First-principles data

DFT-r2SCAN predicts that rhodium in an interstitial position (Rh_i) in β-trisilicon tetranitride (P63/m) (charge -3, atom: Rh with 4 Si at 2.32 to 2.46 Å and 7 N at 2.60 to 2.94 Å, part of the defect) (remark: metastable, as the same atoms form a lower defect) has a Rh Bader charge q (ground state) of -1.23 e. DFT-r2SCAN gives rhodium diffusion via vacancies in iridium (Fm-3m) (substitutional on the Ir site, paired with V_Ir) a QB(Rh, TS) from Bader charge analysis of 0.14 e, a transition-state rhodium magnetic moment of 0 μB, a transition-state relaxation volume of -2.2 Å³ and a shortest Rh-Ir interatomic distance at the saddle point of 2.69 Å. DFT-r2SCAN gives an extra Rh atom in amorphous GeSe (charge 0, mean over cells) (remark: a learned potential made the glass) a QTAIM charge of Rh at the start of migration of -0.17 e, a total magnetization at the starting point of the migration path of 1 μB, a nearest-neighbour distance of Rh in the initial state of migration of 2.37 Å and a strain energy of the glass in the initial state of migration of 1.66 eV. r2SCAN on r2SCAN+rVV10 geometries gives a surface Rh atom (bonded to 9 Rh, and to 2 C of the adsorbate; 0.2 Å above the adsorbate-free surface's top heavy atom; one of 2 alike) beside reacted RuCp2 (split into C5H5Ru (on Rh) and C5H5 (on Rh)) on clean (111) surface of rhodium (coverage = 1.01/nm2) (remark: other products may be lower) a ground-state q_Bader(Rh) of 0.06 e and a q_Bader(Rh) with the core hole (hole charge included) of -0.06 e. DFT-r2SCAN predicts that an extra Rh atom in amorphous TeO2 (charge 0, mean over cells' lowest sites) (remark: a learned potential made the glass) has a QTAIM charge of Rh of 0.56 e and a total spin magnetic moment of 1 μB. DFT-r2SCAN predicts that an Rh atom inserted into amorphous Zn2SiO4 (q = 0, mean over supercells) (remark: a learned potential made the glass) has a QTAIM charge of Rh at the start of migration of 0.26 e, a total magnetization at the starting point of the migration path of 1 μB, a nearest-neighbour distance of Rh in the initial state of migration of 2.04 Å and a strain energy of the glass in the initial state of migration of 0.92 eV. DFT-r2SCAN predicts that Rh migration by the interstitial mechanism in WN (Pm-3m) has a QB(Rh, TS) from Bader charge analysis of -0.26 e, a transition-state rhodium magnetic moment of 0 μB, a transition-state relaxation volume of 18.5 Å³, a shortest Rh-N interatomic distance at the saddle point of 2.07 Å and a shortest Rh-W interatomic distance at the saddle point of 2.40 Å. DFT-r2SCAN predicts that rhodium diffusion via vacancies in vanadium(III) nitride (P-6m2) (on the V sublattice, in a pair with one V vacancy) has a QB(Rh, TS) from Bader charge analysis of 0.77 e, a transition-state rhodium magnetic moment of 0.53 μB, a transition-state relaxation volume of 4.6 Å³, a shortest Rh-N interatomic distance at the saddle point of 1.86 Å and a shortest Rh-V interatomic distance at the saddle point of 2.34 Å. DFT-r2SCAN gives rhodium diffusion via vacancies in hafnium diboride (P6/mmm) (substitutional on the Hf site, paired with V_Hf) a Q_Bader(Rh), lowest-energy state of 0.08 e, a Rh magnetic moment in the lowest-energy configuration of 0 μB, a relaxation volume in the lowest-energy state of -5.5 Å³, a shortest Rh–B interatomic distance in the most stable configuration of 2.34 Å and a shortest Rh–Hf interatomic distance in the most stable configuration of 2.97 Å. DFT-r2SCAN gives rhodium diffusion via vacancies in tantalum heminitride (P-31m) (substitutional on the Ta site, paired with V_Ta) a Q_Bader(Rh), lowest-energy state of -0.33 e, a Rh magnetic moment in the lowest-energy configuration of 0 μB, a relaxation volume in the lowest-energy state of -5.8 Å³ and a shortest Rh–N interatomic distance in the most stable configuration of 2.08 Å. DFT-r2SCAN predicts that an Rh atom inserted into amorphous In2O3 (charge -1 e, most stable site in each amorphous cell, cell-averaged) (remark: a learned potential made the glass) has a QTAIM charge of Rh of 0.46 e and a total spin magnetic moment of 0.0 μB. DFT-r2SCAN gives an extra Rh atom in borosilicate glass with four B to 15 Si (charge +3 e, most stable site in each amorphous cell, cell-averaged) (remark: the glass is a bond-switching model) a QTAIM charge of Rh of 1.40 e and a total spin magnetic moment of 0.0 μB.